DFT results

According to hybrid DFT (HSE06), KBS2 (R-3c) has a calculated direct gap Eg^dir of 3.76 eV. According to hybrid DFT (HSE06), Cd2HgTe2Se (Cmc21) has a calculated direct gap Eg^dir of 1.01 eV. According to hybrid DFT (HSE06), Zn2SrO3 (Immm) has a calculated direct gap Eg^dir of 3.62 eV, a crystal density of 5.96 g/cc and an energy above the convex hull of competing phases of 45 meV atom⁻¹. According to hybrid DFT (HSE06), Ba2SmSbO6 (Fm-3m) (remark: 4f levels left out) has a calculated direct gap Eg^dir of 5.71 eV. At the hybrid DFT (HSE06) level, Mg2GeSiN4 (Pc) shows a calculated direct gap Eg^dir of 5.07 eV. According to r2SCAN+rVV10, V2O3(SO4)2 (C2/c) has a calculated direct gap Eg^dir of 2.36 eV. According to hybrid DFT (HSE06), Mg2CaAs2 (P-3m1) has a calculated direct gap Eg^dir of 2.42 eV. According to hybrid DFT (HSE06), ZnIn2TeS3 (P2/m) has a calculated direct gap Eg^dir of 1.65 eV. At the hybrid DFT (HSE06) level, WTl6O12 (R-3) shows a calculated direct gap Eg^dir of 1.47 eV, a crystal density of 10.40 g/cc and an energy above the convex hull of competing phases of 8 meV atom⁻¹. According to hybrid DFT (HSE06), lanthanum oxytelluride (La2O2Te) (I4/mmm) has a calculated direct gap Eg^dir of 3.06 eV. At the hybrid DFT (HSE06) level, Gd2Ni2O5 (P4/mmm) shows a calculated direct gap Eg^dir of 2.49 eV. At the r2SCANh level, DyO4N (Pcca) (remark: 4f levels left out) shows a calculated direct gap Eg^dir of 4.40 eV and a calculated band gap including spin-orbit coupling of 4.36 eV.